Calculated properties

With HSE06 ΔSCF on r2SCAN geometries, we obtain for oxygen-site fluorine next to tin-site potassium in alpha-tin monoxide (charge 0, atom: K with 1 F at 2.53 Å and 3 O at 2.59 to 2.64 Å, part of the defect) (remark: such values missed their lab check, which had only other elements) a core-level K 2p binding-energy shift (relative to K on Sn's site at charge -1) of 0.31 eV.